First-principles data

crystal  space group  theory  result
Y2ScRu  Imm2  r²SCAN  electron occupation of the 4d subshell per yttrium atom 2.1; Y 4d-band center vs. EF (occupied states) -1.45 eV; electron occupation of the 3d subshell per scandium atom 1.8; Sc 3d-band center vs. EF (occupied states) -1.32 eV; electron occupation of the 4d subshell per ruthenium atom 7.5; Ru 4d-band center vs. EF (occupied states) -1.92 eV
LaNiAuSn2  P4/nmm  r²SCAN  electron occupation of the 5d subshell per lanthanum atom 2.3; La 5d-band center vs. EF (occupied states) -2.40 eV; electron occupation of the 4f subshell per lanthanum atom 0.2; La 4f-band center vs. EF (occupied states) -1.68 eV; electron occupation of the 3d subshell per nickel atom 8.9; Ni 3d-band center vs. EF (occupied states) -1.95 eV